Simulation summary

When Mg$_\text{Pt}$ in fluorite-type PtAl$_{2}$ (space group Fm$\bar{3}$m, #225) (1 in every 8 substituted) is calculated with r²SCAN, the near-Fermi-level density of states (DOS, window half-width ≈ 0.4 eV) is 0.373 states/eV per atom. When tetragonal Cu1 Ge1 Mn2 (space group P4/mmm, #123) is calculated with BLYP, the near-Fermi-level density of states (DOS, window half-width ≈ 0.4 eV) is 0.674 states/eV per atom, the DOS spin polarization near E$_{F}$ is -24.24 % and the maximum local spin moment is 2.628 μB. When hexagonal B1 Ga1 Mo2 (space group P6$_{3}$/mmc, #194) is calculated with rev-vdW-DF2, the near-Fermi-level density of states (DOS, window half-width ≈ 0.4 eV) is 0.486 states/eV per atom. When a neutral Ti vacancy (7-fold site) in Zr3Ti4NiSi8 (space group Pm) (32-atom cell) is calculated with HSE, the near-Fermi-level density of states (DOS, window half-width ≈ 0.4 eV) is 0.367 states/eV per atom. When hexagonal Ge2 Hf1 Rh3 (space group P6$_{3}$/mmc, #194) is calculated with GGA-PBEsol, the near-Fermi-level density of states (DOS, window half-width ≈ 0.4 eV) is 0.337 states/eV per atom. We ran HSE on Cl$_\text{S}$ in triclinic Ag1 O4 S1 (space group P$\bar{1}$, #2) (1 in every 6 substituted) and found that its near-Fermi-level density of states (DOS, window half-width ≈ 0.4 eV) is 0.272 states/eV per atom. We ran HSE on neutral Ta$_\text{W}$ in tetragonal Si2 Ta2 W1 (space group P4/mbm, #127) (30-atom simulation cell) and found that its near-Fermi-level density of states (DOS, window half-width ≈ 0.4 eV) is 0.413 states/eV per atom. We ran vdW-DF3-opt2 on tetragonal In5 Mg1 Ni1 (space group P4/mmm, #123) and found that its near-Fermi-level density of states (DOS, window half-width ≈ 0.4 eV) is 0.441 states/eV per atom. We ran HSE on neutral V$_\text{Zn}$ in cubic Pd1 Sc1 Zn4 (space group F$\bar{4}$3m, #216) (24-atom simulation cell) (remark: doubtful) and found that its near-Fermi-level density of states (DOS, window half-width ≈ 0.4 eV) is 0.445 states/eV per atom. When orthorhombic Ir1 Mo4 Ru1 Ta1 W1 (space group Pmm2, #25) is calculated with TPSS, the near-Fermi-level density of states (DOS, window half-width ≈ 0.4 eV) is 1.022 states/eV per atom. When Bi$_\text{Cr}$ in C15 NbCr$_{2}$ (space group Fd$\bar{3}$m, #227) (1 in every 16 substituted) is calculated with r²SCAN+rVV10, the near-Fermi-level density of states (DOS, window half-width ≈ 0.4 eV) is 0.929 states/eV per atom. When tetragonal Ag3 Cu4 (space group I4/mmm, #139) is calculated with GGA-PBEsol, the near-Fermi-level density of states (DOS, window half-width ≈ 0.4 eV) is 0.288 states/eV per atom. When Ba5Sn2Bi (space group Fmmm) is calculated with GAM, the near-Fermi-level density of states (DOS, window half-width ≈ 0.4 eV) is 0.761 states/eV per atom. When Ni$_\text{Cr}$ in hexagonal C3 Cr1 Mo1 W1 (space group P$\bar{6}$, #174) (1 in every 6 substituted) is calculated with HSE, the near-Fermi-level density of states (DOS, window half-width ≈ 0.4 eV) is 0.220 states/eV per atom. When tetragonal As3 Cu1 Ni4 Y2 (space group P$\bar{4}$m2, #115) is calculated with GGA-PBEsol, the near-Fermi-level density of states (DOS, window half-width ≈ 0.4 eV) is 0.568 states/eV per atom. When Ru$_\text{Fe}$ (site 3 of 3) in orthorhombic Fe3 Ni4 Pd1 (space group Pmma, #51) (1 in every 12 substituted) is calculated with LDA, the near-Fermi-level density of states (DOS, window half-width ≈ 0.4 eV) is 0.993 states/eV per atom, the DOS spin polarization near E$_{F}$ is -41.07 %, the M$_{tot}$ per cell is 42.12 μB and the maximum local spin moment is 2.847 μB. When cubic Ir1 Ti1 V2 (space group F$\bar{4}$3m, #216) is calculated with vdW-DF2, the near-Fermi-level density of states (DOS, window half-width ≈ 0.4 eV) is 0.846 states/eV per atom. We ran HSE on Ir$_\text{Mn}$ (next to 3 Al and 9 Mn) in γ2-Mn$_{5}$Al$_{8}$ (space group R3m, #160) (1 in every 10 substituted) and found that its near-Fermi-level density of states (DOS, window half-width ≈ 0.4 eV) is 0.341 states/eV per atom, its DOS spin polarization near E$_{F}$ is -10.99 %, its M$_{tot}$ per cell is 35.04 μB and its maximum local spin moment is 4.107 μB. When a neutral Ga vacancy (site 2 of 4) in AgIn2Ga9 (space group P4/mmm) (24-atom cell) is calculated with HISS, the near-Fermi-level density of states (DOS, window half-width ≈ 0.4 eV) is 0.335 states/eV per atom. When neutral V$_\text{In}$ (site 1 of 7) in rhombohedral In7 N2 P2 Sb3 (space group R3m, #160) (42-atom simulation cell) is calculated with GGA-PBEsol, the near-Fermi-level density of states (DOS, window half-width ≈ 0.4 eV) is 0.199 states/eV per atom. When neutral V$_\text{Ir}$ in tetragonal Ir1 Mg2 Si2 (space group P4/mbm, #127) (40-atom simulation cell) is calculated with HSE, the near-Fermi-level density of states (DOS, window half-width ≈ 0.4 eV) is 0.159 states/eV per atom. We ran optB88-vdW on La$_\text{Y}$ in cubic Al1 O1 Y3 (space group Pm$\bar{3}$m, #221) (1 in every 24 substituted) and found that its near-Fermi-level density of states (DOS, window half-width ≈ 0.4 eV) is 0.566 states/eV per atom. When Ta$_\text{Hf}$ in cubic Cr4 Hf1 Mo1 (space group F$\bar{4}$3m, #216) (1 in every 4 substituted) is calculated with GGA-PBEsol, the near-Fermi-level density of states (DOS, window half-width ≈ 0.4 eV) is 1.150 states/eV per atom. When a neutral Mn-on-Ti antisite in TiMn2Al (space group Fm-3m) (32-atom cell) is calculated with r²SCAN (remark: doubtful: the run may have ended in a false, metastable or unconverged electronic or spin state), the near-Fermi-level density of states (DOS, window half-width ≈ 0.4 eV) is 0.663 states/eV per atom, the DOS spin polarization near E$_{F}$ is -5.64 %, the M$_{tot}$ per cell is 31.27 μB and the maximum local spin moment is 2.755 μB.